DFT results

r2SCAN, under hydrostatic pressure predicts that orthorhombic AlPO₄ in No. 74 has a bulk modulus B under hydrostatic conditions of 173 GPa.